First-principles data

Compound	Symmetry	System	Functional	Remark	Result
Zn4SiGe3O12	R3	-	HSE06 hybrid DFT	-	enthalpy of formation -1.7 eV per atom
hexagonal YPt2Al (10-10)	P63/mmc	7.5 Å thick	DFT-LDA	doubtful	electronic DOS in a window of about ±0.2 eV centered on the Fermi energy 0.501 states/eV per atom
LiZnBO3	P-1	neutral O vacancy (site 5 of 6), 48-atom cell, from the pure elements	r2SCAN+D3(BJ)	-	formation enthalpy 5.7 eV
B2 TiRu	Pm-3m	As substituting for Ru, 1 in 16	HSE12s	-	electronic DOS in a window of about ±0.4 eV centered on the Fermi energy 0.297 states/eV per atom